Computed values

GGA-PBEsol run on Ir_1 on Pd(111) finished: distance to the nearest Pd atom (at the easiest hop's saddle) = 2.40 Å, height above the clean surface's outermost atom (at the easiest hop's saddle) = 1.71 Å, Bader charge (at the easiest hop's saddle) = 0.00 e, magnitude of its Hirshfeld spin moment (at the easiest hop's saddle) = 1.54 μB